compound; space group; method; electrons per atom (filled shells, Cd 4d); band centre from the valence band top (filled shells, Cd 4d) [eV]; electrons per atom (filled shells, Ta 5d); band centre from the valence band top (filled shells, Ta 5d) [eV]; electrons per atom (filled shells, O 2p); band centre from the valence band top (filled shells, O 2p) [eV]
CdTaO3F; P21/m, #11; r2SCAN; 10; -5.75; 2.4; -3.18; 5.0; -1.90